First-principles data

HSE predicts that Sb on Zn's site in MgZnSe2 [P-4m2] (an ordered alloy) has a distance from the Sb atom to its nearest neighbour, Se (charge 0) of 2.70 Å, a displacement of the Sb atom from the lattice site (charge 0) of 0.77 Å, a distance from the Sb atom to its nearest neighbour, Se (charge -1) of 2.76 Å and a displacement of the Sb atom from the lattice site (charge -1) of 0.90 Å.